1. HfGe2 in Cmcm: r2SCAN compressive thermal stress along a per unit temperature rise in a fixed cell at 300 K 4.1 MPa/K, thermal pressure coefficient along the b axis at 300 K 3.0 MPa/K, ∂P_c/∂T at constant strain at 300 K 4.2 MPa/K
2. ScAlGe in Cmcm: r2SCAN electrical resistivity at 300 K 21.0 μΩ-cm
3. NaLi2Sb in Fm-3m, T = 300 K: r2SCAN median mean free path of heat carriers 16 nm, thermal-conductivity-weighted median phonon group velocity 2.2 km s⁻¹, median τ of heat-carrying phonons 7.4 ps
4. Lu3TaO7 in C2221: r2SCAN longitudinal piezoelectric e constant maximised over direction 0.17 C/m², effective d_33 along the optimum direction 1.1 pC/N, maximum piezoelectric strain constant in shear 4.8 pC/N, absolute value of the hydrostatic piezoelectric charge coefficient 0.0 pC/N, maximum longitudinal piezoelectric voltage coefficient 5.4 mV m/N, maximum thickness-mode electromechanical coupling coefficient k_t² 0.0 %